Within GGA-PBE, calcite calcium carbonate [R-3c] (-0.8% biaxial strain in the (0001) plane) (remark: doubtful) is found to have an average electron effective mass of 2.19 m_0.
Within GGA-PBEsol, ScBi2AlO6 [R3] is found to have an average electron effective mass of 0.55 m_0.